Computed values

crystal; system; theory; remark; ⁶⁷Zn quadrupolar coupling constant C_Q [MHz]
amorphous InGaZnO₄ cooled from the melt at 270 K/ps; "Zn atom (bonded to 3 O and 1 H; to 4 O without the defect; 1.76 Å from the defect) at an O vacancy holding one H (charge +1; as H on metal; the missing O was bonded to 1 In and 3 Zn; nearest metals Zn at 1.9 Å, Zn at 1.9 Å, Zn at 2.3 Å, In at 2.4 Å and Ga at 3.6 Å)"; LAK on r2SCAN geometries; "such values missed their lab check; a learned potential made the glass"; 19.7